Formula & Space group & Theory & Volume [Å³/atom] \\
\hline
P2 Sc1 Zr1 & P63/mmc, No. 194 & DFT-r2SCAN & 18.6 \\
ordered Ba0.5Sr0.5ThV2O6 & Pm, No. 6 & DFT-r2SCAN & 12.2 \\
Os1 Re6 Ru1 & Pmm2, No. 25 & DFT-r2SCAN & 14.5 \\
Ag1 Ba5 Bi3 & P63/mcm, No. 193 & r²SCAN+rVV10 & 40.2 \\
Ga1 Ge1 Li1 P2 S2 Zn1 & P-421m, No. 113 & DFT-HSE06 & 19.9 \\
ordered Hg0.5Zn0.5BeTe2 & Pmm2, No. 25 & r²SCAN+rVV10 & 26.7 \\
Ag4 Ba4 K2 Li2 Po3 Te9 & Imm2, No. 44 & r²SCAN+rVV10 & 31.3 \\
Ir1 Li2 & P6/mmm, No. 191 & r²SCAN+rVV10 & 13.1 \\
Cs1 Li1 Si2 Te3 & R3, No. 146 & DFT-PBEsol & 34.0 \\
As2 Cd2 Mg1 & I41/acd, No. 142 & r²SCAN+rVV10 & 24.7 \\
KIrSe2 & R-3m & r²SCAN+rVV10 & 22.5 \\
Al3 Rh1 & Cmcm, No. 63 & DFT-r2SCAN & 14.8 \\